First-principles data

| compound | symmetry | system | method | remark | result |
|---|---|---|---|---|---|
| alpha-GeTe | R3m | Re_Ge defect | r²SCAN+rVV10 with HSE06 band edges | - | (1+/2+) level relative to the valence band maximum 0.21 eV; (1+/2+) level's depth below the conduction band minimum 0.51 eV; (0/1+) level relative to the valence band maximum 0.29 eV; (0/1+) level's depth below the conduction band minimum 0.44 eV; (1-/0) level relative to the valence band maximum 0.47 eV; (1-/0) level's depth below the conduction band minimum 0.26 eV |
| LiCaYBr6 | P-31c | Zr_Y defect | r²SCAN+rVV10 with HSE06 band edges | - | (0/1+) level relative to the valence band maximum 3.03 eV; (0/1+) level's depth below the conduction band minimum 2.18 eV; (1-/0) level relative to the valence band maximum 4.36 eV; (1-/0) level's depth below the conduction band minimum 0.86 eV |
| Ba4Ga2O7 | P21/c | Cl on O's site, site 4e at 0.01 0.66 0.18 | DD-RSH-CAM | - | (1-/1+) level relative to the valence band maximum 5.24 eV; (1-/1+) level's depth below the conduction band minimum 1.33 eV |
| Y3AlO6 | Cmc2_1 | Zr_Y defect, at (0, 0.1, 0), Wyckoff 4a | HSE | further charges may be stable | (0/1+) level relative to the valence band maximum 5.32 eV; (0/1+) level's depth below the conduction band minimum 0.75 eV; (2-/0) level relative to the valence band maximum 5.76 eV; (2-/0) level's depth below the conduction band minimum 0.32 eV; (3-/2-) level relative to the valence band maximum 5.97 eV; (3-/2-) level's depth below the conduction band minimum 0.10 eV |
| Ba2HfTiO6 | P4mm | Al_Hf defect | HSE | - | (1-/1+) level relative to the valence band maximum 0.68 eV; (1-/1+) level's depth below the conduction band minimum 3.38 eV |
| Mg2AsN3 | Cmc2_1 | As_Mg defect | r²SCAN with HSE06 band edges | further charges may be stable | (1+/3+) level relative to the valence band maximum 1.26 eV; (1+/3+) level's depth below the conduction band minimum 2.84 eV; (0/1+) level relative to the valence band maximum 3.10 eV; (0/1+) level's depth below the conduction band minimum 1.00 eV; (1-/0) level relative to the valence band maximum 3.17 eV; (1-/0) level's depth below the conduction band minimum 0.93 eV |
| ordered Mg0.75Hg0.25Te | P-43m | Hg_Mg defect | HSE | further charges may be stable | (0/2+) level relative to the valence band maximum 0.08 eV; (0/2+) level's depth below the conduction band minimum 1.91 eV |
| c-Hf3N4 | - | Ce_Hf defect | HSE | - | (1-/0) level relative to the valence band maximum 1.90 eV; (1-/0) level's depth below the conduction band minimum 0.05 eV |
| Ba2GaGeN | P2_1/m | Ge_Ga defect | HSE | - | (0/1+) level relative to the valence band maximum 0.38 eV; (0/1+) level's depth below the conduction band minimum 0.00 eV |
| delafossite LaCuO2 | - | Co_Cu defect | r²SCAN with HSE06 band edges | - | (0/1+) level relative to the valence band maximum 1.24 eV; (0/1+) level's depth below the conduction band minimum 2.62 eV; (2-/0) level relative to the valence band maximum 3.60 eV; (2-/0) level's depth below the conduction band minimum 0.27 eV |
| AgGeSiP3 | Cm | P_Si defect | r²SCAN with HSE06 band edges | - | (1-/0) level relative to the valence band maximum 0.11 eV; (1-/0) level's depth below the conduction band minimum 0.20 eV |
| wurtzite GaN | P6_3mc | (As_N–Mg_Ga) defect complex | HSE | As_N–Mg_Ga can rearrange into a lower defect | (1-/0) level relative to the valence band maximum 1.31 eV; (1-/0) level's depth below the conduction band minimum 1.89 eV |
| β-Ca3Al2N4 | - | V_N defect, Wyckoff site 8f, x = 0.16, y = 0.07, z = 0.58 | r²SCAN with HSE06 band edges | further charges may be stable | (2+/3+) level relative to the valence band maximum 0.49 eV; (2+/3+) level's depth below the conduction band minimum 3.26 eV; (1+/2+) level relative to the valence band maximum 1.15 eV; (1+/2+) level's depth below the conduction band minimum 2.60 eV |
| MgAu2F8 | P2_1/c | V_F defect, Wyckoff 4e, x = 0.43, y = 0.7, z = 0.28 | DD-RSH-CAM | - | (0/1+) level relative to the valence band maximum 3.20 eV; (0/1+) level's depth below the conduction band minimum 4.54 eV; (1-/0) level relative to the valence band maximum 6.60 eV; (1-/0) level's depth below the conduction band minimum 1.14 eV |
| Ca2Ta2O7 | C2/m | V_O defect, on the 4i (0.43, 0, 0.71) site | DD-RSH-CAM | - | (2-/1-) level relative to the valence band maximum 7.80 eV; (2-/1-) level's depth below the conduction band minimum 0.58 eV |
| polar orthorhombic HfO2 | Pca2_1 | (La_Hf–Y_Hf) defect complex | HSE | - | (2-/0) level relative to the valence band maximum 1.10 eV; (2-/0) level's depth below the conduction band minimum 4.99 eV |
| paratellurite (TeO2) | - | Ni_Te defect | DD-RSH-CAM | - | (2-/3+) level relative to the valence band maximum 1.14 eV; (2-/3+) level's depth below the conduction band minimum 3.77 eV |
| GaPoBr | P2_1/c | Br_Po defect | HSE | further charges may be stable | (1-/1+) level relative to the valence band maximum 1.56 eV; (1-/1+) level's depth below the conduction band minimum 0.64 eV |
| Mg3V2O8 | R-3m | Vac_Mg defect | HSE | - | (2-/0) level relative to the valence band maximum 1.40 eV; (2-/0) level's depth below the conduction band minimum 3.58 eV |
| AgCuHgSiSe4 | I-4 | V_Se defect | r²SCAN with HSE06 band edges | - | (0/2+) level relative to the valence band maximum 0.14 eV; (0/2+) level's depth below the conduction band minimum 0.71 eV |
| monoclinic ZrO2 | P2_1/c | (V_O–V_O) defect complex | HSE | at or just beyond a band edge in HSE06 | (3-/2-) level relative to the valence band maximum 5.23 eV; (3-/2-) level's depth below the conduction band minimum -0.02 eV |
| Ba3Sn2P4 | P2_1/c | Se_P defect, Wyckoff 4e, x = 0.07, y = 0.68, z = 0.2 | HSE | - | (0/1+) level relative to the valence band maximum 1.33 eV; (0/1+) level's depth below the conduction band minimum 0.02 eV; (1-/0) level relative to the valence band maximum 1.34 eV; (1-/0) level's depth below the conduction band minimum 0.00 eV |
| CaCuP | P6_3/mmc | V_P defect | HSE | further charges may be stable | (0/1+) level relative to the valence band maximum 0.38 eV; (0/1+) level's depth below the conduction band minimum 0.04 eV |
| orthorhombic Ca3AsN | - | H_i defect | DD-RSH-CAM | - | (1-/1+) level relative to the valence band maximum 1.58 eV; (1-/1+) level's depth below the conduction band minimum 0.34 eV |
| wurtzite AlN | - | (Hf_Al–V_Al) defect complex | PBE0 | - | (1+/2+) level relative to the valence band maximum 0.48 eV; (0/1+) level relative to the valence band maximum 1.44 eV; (1-/0) level relative to the valence band maximum 2.39 eV; (2-/1-) level relative to the valence band maximum 2.81 eV |
| InGaZnO4 | P2/m | (Al_Ga–N_O) defect complex, chemically ordered alloy | PBE0 | Al_Ga–N_O(+5) may not be converged; Al_Ga–N_O(+4) has rearranged away from the named sites; Al_Ga–N_O(+4) may not be converged | (4+/5+) level relative to the valence band maximum 0.50 eV |
| low quartz (SiO2) | - | (C_Si–Hf_Si) defect complex | HSE | C_Si–Hf_Si can rearrange into a lower defect | (0/1+) level relative to the valence band maximum 1.04 eV; (0/1+) level's depth below the conduction band minimum 6.74 eV |
| zinc-blende ZnS | F-43m | Cl on S's site | HSE | the host may rearrange around Cl_S(-1); at or just beyond a band edge in HSE06 | (1-/1+) level relative to the valence band maximum 3.39 eV; (1-/1+) level's depth below the conduction band minimum -0.02 eV |
| Pr5Si2O8(SeO3)3F | P-1 | O_i defect | HSE | further charges may be stable; 4f levels left out | (2-/0) level relative to the valence band maximum 3.14 eV; (2-/0) level's depth below the conduction band minimum 2.44 eV |
| monoclinic InSe | - | N_Se defect | r²SCAN+rVV10 with HSE06 band edges | - | (1-/0) level relative to the valence band maximum 0.32 eV; (1-/0) level's depth below the conduction band minimum 1.26 eV |
| ordered In0.75Ga0.25N | Cm | Mg_Ga defect | r²SCAN with HSE06 band edges | - | (1-/0) level relative to the valence band maximum 0.06 eV; (1-/0) level's depth below the conduction band minimum 0.95 eV |
| tetragonal GeO2 | - | S_O defect | r²SCAN with HSE06 band edges | - | (0/1+) level relative to the valence band maximum 1.48 eV; (0/1+) level's depth below the conduction band minimum 2.26 eV |